[HISS] Si on C's site near the interface of nitrided SiO2 on the polar faces of 4H-SiC, 0.4 Å into the 4H-SiC from interface 2, the C face, (000-1), of 4H-SiC against nitrided SiO2, at a site bonded to 1 O + 3 Si (remark: one site in one model; the same calculation in HSE06 missed its lab check): position of the +1/0 charge transition level relative to the valence-band maximum of 4H-SiC = 0.20 eV